* AsHoO₆Ra₂ [Fm3̄m]: r²SCAN (remark: 4f moments left out) total magnetic moment per atom 0.00 Bohr magnetons per atom
* NdPtAl3 [I4mm]: r²SCAN (remark: 4f moments left out) total magnetic moment per atom 0.00 Bohr magnetons per atom
* BF₃Na₂O₄S [P1̄]: r2SCAN+rVV10 total magnetic moment per atom 0.00 Bohr magnetons per atom
* KInSb4 [Pnma]: r2SCAN+rVV10 total magnetic moment per atom 0.00 Bohr magnetons per atom